silicon carbide (SiC) (P63mc, hexagonal), struck Si lattice atom, 4H polytype, on one of the polytype's inequivalent sites, bonded to 4 C, 192-atom cell at 0 K
functional: r2SCAN molecular dynamics
remark: not checked against measurements
average threshold displacement energy for any permanent damage, averaged over 6 random recoil directions: 49.8 eV
minimum threshold displacement energy Ed,min for any permanent damage, over 12 sampled recoil directions: 19.7 eV
average threshold displacement energy for a Frenkel pair (not necessarily of the PKA), 6 randomly chosen directions: 51.1 eV
lowest threshold displacement energy for a Frenkel pair, not necessarily of the struck atom, of 12 directions tried: 19.7 eV